{"formula": "Gd-doped tetragonal (P42/nmc) Hf0.5Zr0.5O2 with Gd on 12.5% of cation sites and compensating vacancies on 3.12% of O sites", "case": "film constrained in plane to the (111) net of the polar phase, biaxially strained by -2%, own lowest-energy orientation, alloy modeled by one Hf14Zr14Gd4O62 SQS", "xc": "r2SCAN", "remark": "not checked against measurements; the tetragonal cell is distorted, and is tetragonal only on average; nearer to cubic than to tetragonal", "mean optical permittivity": 4.81}
{"formula": "tetragonal (P42/nmc) HfO2 with Y on 6.25% of the cation sites, compensating vacancies on 1.56% of the O sites and uncompensated vacancies on 3.12% of the O sites", "case": "stress-free, one quasi-random Hf30Y2O61 cell", "xc": "r2SCAN+rVV10", "remark": "not checked against measurements; the cell is held, and may deform if free", "mean optical permittivity": 5.02}
{"formula": "monoclinic (P21/c) HfO2 with Nb on 12.5% of the cation sites and N on 6.25% of the anion sites", "case": "stress-free, one quasi-random Hf28Nb4O60N4 cell", "xc": "r2SCAN", "remark": "not checked against measurements", "mean optical permittivity": 5.00}
{"formula": "Ba-doped tetragonal (P42/nmc) Hf0.5Zr0.5O2 with Ba on 9.38% of cation sites and compensating vacancies on 4.69% of O sites", "case": "fully relaxed Zr15Hf14Ba3O61 supercell, one special quasi-random structure", "xc": "LDA", "remark": "not checked against measurements; the tetragonal cell is distorted, and is tetragonal only on average", "mean optical permittivity": 5.26}
{"formula": "tetragonal (P42/nmc) ZrO2 with Be on 3.12% of the cation sites and compensating vacancies on 1.56% of the O sites", "case": "clamped to the polar phase's (111) plane at +2% biaxial strain, in its own lowest orientation, one quasi-random Zr31BeO63 cell", "xc": "r2SCAN", "remark": "not checked against measurements; the tetragonal cell is distorted, and is tetragonal only on average", "mean optical permittivity": 4.93}
{"formula": "polar o-Hf0.5Zr0.5O2 co-doped with cation-site Nb (12.5%) and anion-site N (6.25%)", "case": "fully relaxed Hf14Zr14Nb4O60N4 supercell, one special quasi-random structure", "xc": "r2SCAN+rVV10", "remark": "not checked against measurements", "mean optical permittivity": 5.35}
{"formula": "polar orthorhombic (Pca21) ZrO2 with Mg on 3.12% of the cation sites and compensating vacancies on 1.56% of the O sites", "case": "stress-free, one quasi-random Zr31MgO63 cell", "xc": "r2SCAN", "remark": "not checked against measurements", "mean optical permittivity": 4.95}
{"formula": "P21/c monoclinic phase of ZrO2 with Er dopants at 6.25% of cation sites and charge-neutralizing O vacancies at 1.56% of sites", "case": "fully relaxed Zr30Er2O63 supercell, one special quasi-random structure", "xc": "r2SCAN", "remark": "not checked against measurements", "mean optical permittivity": 4.76}
{"formula": "P21/c ZrO2 co-doped with 6.25% Gd and 3.12% Ce on the cation sublattice, charge-compensated by vacancies on 1.56% of O sites", "case": "fully relaxed Zr29Gd2CeO63 supercell, one special quasi-random structure", "xc": "r2SCAN+rVV10", "remark": "not checked against measurements", "mean optical permittivity": 4.90}
{"formula": "polar orthorhombic (Pca21) Hf0.5Zr0.5O2 with Ga on 12.5% of the cation sites and Ta on 12.5% of the cation sites", "case": "stress-free, one quasi-random Hf12Zr12Ga4Ta4O64 cell", "xc": "r2SCAN", "remark": "not checked against measurements; the polar phase is strongly distorted", "mean optical permittivity": 4.83}
{"formula": "Sc-doped tetragonal (P42/nmc) HfO2 with Sc on 12.5% of cation sites and compensating vacancies on 3.12% of O sites", "case": "fully relaxed Hf28Sc4O62 supercell, one special quasi-random structure", "xc": "LDA", "remark": "not checked against measurements; the tetragonal cell is distorted, and is tetragonal only on average", "mean optical permittivity": 5.13}
{"formula": "tetragonal (P42/nmc) ZrO2 with Gd on 6.25% of the cation sites, Ge on 3.12% of the cation sites and compensating vacancies on 1.56% of the O sites", "case": "stress-free, one quasi-random Zr29Gd2GeO63 cell", "xc": "r2SCAN", "remark": "not checked against measurements", "mean optical permittivity": 4.98}